We ran MACE-MPA-0 (machine-learned potential) on SnPt2S3Se3 (space group P3m1) (remark: doubtful: it includes the strain energy of another functional's geometry) and found that its formation enthalpy is -0.31 eV per atom.
We ran PBE on Ti2Pt2S7Se (space group Cm) and found that its formation enthalpy is -0.77 eV per atom.
We ran PBEsol on W2MnB2 (space group P4/mbm) and found that its formation enthalpy is -0.46 eV per atom.
When Cs2Rb2Fe3O5 (space group P-1) is calculated with PBE+U, the formation enthalpy is -1.42 eV per atom.
We ran PET-OMAD-S (machine-learned potential) on WN (space group P6_3mc) (relaxed from P63mc) and found that its formation enthalpy is -0.39 eV per atom. Experimentally, WN (δ, WC-type, P-6m2) has a formation enthalpy of -24.5 kJ/mol, or -0.127 eV/atom (298 K).
When a nanosheet of SnSe2 is calculated with AM05 (remark: doubtful: it includes the strain energy of another functional's geometry), the formation enthalpy is -0.36 eV per atom.
We ran rev-vdW-DF2 on Pb3NiTe4 (space group R3m) and found that its formation enthalpy is -0.10 eV per atom.
When SbFe3O6 (space group R3) is calculated with PBEsol (remark: doubtful), the formation enthalpy is -1.27 eV per atom.
We ran r²SCAN on InGaO3 (space group P6_3/mmc) and found that its formation enthalpy is -1.97 eV per atom.
When MnPbSTe (space group R3m) is calculated with PBEsol (remark: not the ground state), the formation enthalpy is -0.26 eV per atom.
We ran LDA on ordered Ge0.5Sn0.5O (space group P4mm) (remark: doubtful: it includes the strain energy of another functional's geometry) and found that its formation enthalpy is -1.39 eV per atom.
When InGa2P3 (space group Imm2) is calculated with PBE, the formation enthalpy is -0.35 eV per atom.
We ran PBEsol on LaRu2Cd2B (space group P4/mmm) and found that its formation enthalpy is -0.14 eV per atom.
When BaCu3Ga4 (space group P4/mmm) is calculated with WC (remark: doubtful: it includes the strain energy of another functional's geometry), the formation enthalpy is -0.17 eV per atom.
We ran rev-vdW-DF2 on Sc2Ge2Te5 (space group P-3m1) and found that its formation enthalpy is -0.70 eV per atom.
We ran revTPSS on SiGe5 (space group I-4m2) and found that its formation enthalpy is 0.01 eV per atom.
We ran r²SCAN on B2 MgSc (space group Pm-3m) (started as CsCl type) (remark: doubtful: it includes the strain energy of another functional's geometry) and found that its formation enthalpy is -0.06 eV per atom.
We ran PBE on MnFePt4Al2 (space group R-3m) (remark: doubtful: it includes the strain energy of another functional's geometry) and found that its formation enthalpy is -0.65 eV per atom.
We ran PBE+U on GdCo12B6 (space group R-3m) and found that its formation enthalpy is -0.35 eV per atom.
We ran PBEsol on Pt7Ni (space group P2/m) and found that its formation enthalpy is -0.02 eV per atom.
We ran r²SCAN on In6Ga2Te7S (space group Amm2) and found that its formation enthalpy is -0.39 eV per atom.
We ran r²SCAN on CuZnInSb2 (space group Pmmm) (remark: doubtful: it includes the strain energy of another functional's geometry) and found that its formation enthalpy is 0.20 eV per atom.
We ran PBE on SrPbCrNbO6 (space group F-43m) and found that its formation enthalpy is -2.34 eV per atom.
When TiNbMoN3 (space group Imm2) is calculated with PBE, the formation enthalpy is -0.98 eV per atom.
We ran PET-OMat-S (machine-learned potential) on AuCuI2 (space group R3m) and found that its formation enthalpy is -0.13 eV per atom.
When Hf2Ti2TaN5 (space group Imm2) is calculated with MACE-MPA-0 (machine-learned potential), the formation enthalpy is -1.62 eV per atom.
When ordered Hf0.5Ti0.5N (space group P4/mmm) is calculated with LAK, the formation enthalpy is -1.80 eV per atom.
We ran MACE-MPA-0 (machine-learned potential) on Pb2ZrTiO6 (space group Fm-3m) and found that its formation enthalpy is -2.49 eV per atom.
When GeBi2STe3 (space group R3m) is calculated with LDA, the formation enthalpy is -0.19 eV per atom.
When LaScO3 (space group P3m1) is calculated with LDA, the formation enthalpy is -3.73 eV per atom.
We ran PBE+U on NaFeBO3 (space group C2/c) and found that its formation enthalpy is -2.21 eV per atom.
When Ta3GeO8 (space group I-42m) is calculated with PBE (remark: doubtful: it includes the strain energy of another functional's geometry), the formation enthalpy is -2.28 eV per atom.